Simulation summary

Bi2Sb4S3Te6 (space group Cm), 2D form, 2 ML | rVV10 | theoretical band-gap energy: 0.36 eV
Hf2Ge (space group I4/mcm), bismuth on the germanium site, 1 out of 8 | r²SCAN | average DOS within approximately ±0.4 eV of the Fermi level: 0.359 states/eV per atom
HgCd5SSe5 (space group R3) | HISS | theoretical maximum bandgap in the neighbourhood of the Fermi energy: 1.728 eV | theoretical energy gap between occupied and unoccupied states: 1.728 eV
NbTaHfC3 (space group P3m1) | r²SCAN | length of lattice vector a: 3.154 Å | c: 16.10 Å